First-principles data

We ran r²SCAN on BaNi2Zn3 [Cmcm] and found that its electronic density of states at the Fermi level N(EF) is 0.52 per eV per atom.
When NaPuGe2Br8 [P-1, #2] is calculated with r2SCAN+U, the electric field gradient (EFG) Vzz at sodium nuclei is 0.46 ×10²¹ V/m², the Na-site field-gradient asymmetry parameter is 0.82, the Na quadrupolar coupling constant CQ (absolute value) is 1.15 MHz, the frequency of the uppermost Na NQR line is 0.636 MHz, the electric field gradient (EFG) Vzz at germanium nuclei is -9.35 ×10²¹ V/m² and the Ge-site field-gradient asymmetry parameter is 0.33.
We ran r²SCAN on LiBaMg2AlSi3O10F2 [P1, #1] and found that its ΔE(VB1–VB2) is 0.04 eV.
When Rb5KCl6 [C2/m, #12] is calculated with r2SCAN+rVV10 shifted to the HSE06 gap, the optical absorption edge at 1 μm⁻¹ (direct transitions only) is 6.39 eV, the calculated E_onset − Eg is 0.01 eV, the optical absorption edge at 10 μm⁻¹ (direct transitions only) is 7.16 eV, the optical absorption coefficient for vertical transitions at a wavelength of 589 nm is 0.00 per μm and the η_max of an ideal 0.5 μm thick solar cell (direct transitions only) is 0.0 %.
We ran r2SCAN shifted to the HSE06 gap on K2PbSnO4 [Pmn21] and found that its static refractive index n(0) is 1.88, its optical permittivity ε_opt is 3.52, its index of refraction n for 589 nm light is 1.95, its double refraction at long wavelengths is 0.117, its 589 nm birefringence is 0.162 and its Abbe's number is 15.
We ran r2SCAN+rVV10 on Cu2AuF8 [C2/m, #12] and found that its total magnetic moment per atom is 0.09 Bohr magnetons per atom.
We ran r2SCAN+rVV10 on Bi2TeSe2 [R3m, #160] and found that its electron band mass is 0.19 m_e.
When Cs2KFe(CN)6 [P21/c, #14] is calculated with r²SCAN, the average Bader volume of Cs is 40.0 Å3, the average Bader volume of K is 21.0 Å3, the average Bader volume of Fe is 7.8 Å3, the average Bader volume of C is 11.2 Å3 and the average Bader volume of N is 24.5 Å3.
When ZrFe4Zn8 [I4/mmm, #139] is calculated with r²SCAN, the Zr 4d orbital occupancy per atom is 3.5, the occupied Zr 4d band center relative to the Fermi level is -1.98 eV, the Fe 3d orbital occupancy per atom is 6.9, the occupied Fe 3d band center relative to the Fermi level is -2.61 eV, the Zn 3d orbital occupancy per atom is 10 and the occupied Zn 3d band center relative to the Fermi level is -7.47 eV.
When ScZr3Mn8 [Cm, #8] is calculated with r²SCAN (remark: metallic, and in good metals electrons carry most of the heat), the B/G is 1.03, the compressional wave velocity is 5.21 km/s, the S-wave velocity VS is 3.39 km/s, the average speed of sound is 3.72 km/s, the Debye temperature is 433 K and the minimum lattice thermal conductivity is 1.0 W/m-K.
We ran r²SCAN on Ca2Ir4Ge3As [P-4m2, #115] (remark: metallic, and in good metals electrons carry most of the heat) and found that its B/G is 3.54, its compressional wave velocity is 4.42 km/s, its S-wave velocity VS is 2.00 km/s, its average speed of sound is 2.26 km/s, its Debye temperature is 256 K and its minimum lattice thermal conductivity is 0.68 W/m-K.
When Ti2Rh9Zn [P4/mmm, #123] is calculated with r²SCAN, the partial DOS of Ti 3d states at EF per eV and Ti atom is 0.74, the partial DOS of Rh 4d states at EF per eV and Rh atom is 0.90 and the partial DOS of Zn 3d states at EF per eV and Zn atom is 0.032.